Calculated properties

Crystal  Space group  Functional  Result
Cu5MnGe2  P4/mmm  r2SCAN  average Bader volume per Mn atom 11.2 Å3; average Bader volume per Cu atom 11.9 Å3; average Bader volume per Ge atom 15.6 Å3
HfZnIn  P-6m2  r2SCAN  average Bader volume per Hf atom 17.2 Å3; average Bader volume per Zn atom 17.5 Å3; average Bader volume per In atom 22.4 Å3
Zn8ZrSc3  P3m1  r2SCAN  average Bader volume per Sc atom 12.4 Å3; average Bader volume per Zr atom 17.7 Å3; average Bader volume per Zn atom 18.0 Å3
Dy2Ru2O7 (dysprosium ruthenate)  Fd-3m  r2SCAN  average Bader volume per Dy atom 12.9 Å3; average Bader volume per Ru atom 11.1 Å3; average Bader volume per O atom 11.8 Å3
NiFe3As4  Pm  r2SCAN  average Bader volume per Fe atom 10.7 Å3; average Bader volume per Ni atom 11.0 Å3; average Bader volume per As atom 17.3 Å3
cubic inverse Heusler GaRhMn2  -  r2SCAN  average Bader volume per Mn atom 11.8 Å3; average Bader volume per Rh atom 18.5 Å3; average Bader volume per Ga atom 13.5 Å3
VCrFrF6  Imma  r2SCAN+U  average Bader volume per Fr atom 40.8 Å3; average Bader volume per Cr atom 7.6 Å3; average Bader volume per V atom 10.0 Å3; average Bader volume per F atom 14.3 Å3
In2CaF8  C2/m  r2SCAN  average Bader volume per Ca atom 12.4 Å3; average Bader volume per In atom 10.9 Å3; average Bader volume per F atom 15.6 Å3
PuCo2Br8  C2/m  r2SCAN+U+rVV10  average Bader volume per Co atom 13.8 Å3; average Bader volume per Pu atom 19.2 Å3; average Bader volume per Br atom 36.8 Å3
La3MnBi5  P63/mcm  r2SCAN+rVV10  average Bader volume per La atom 24.1 Å3; average Bader volume per Mn atom 15.2 Å3; average Bader volume per Bi atom 36.1 Å3
MgAg5Ga6  C2/m  r2SCAN  average Bader volume per Mg atom 6.2 Å3; average Bader volume per Ag atom 19.0 Å3; average Bader volume per Ga atom 17.6 Å3
AlZnBaSi2  I-4m2  r2SCAN  average Bader volume per Ba atom 24.8 Å3; average Bader volume per Zn atom 16.6 Å3; average Bader volume per Al atom 11.0 Å3; average Bader volume per Si atom 26.1 Å3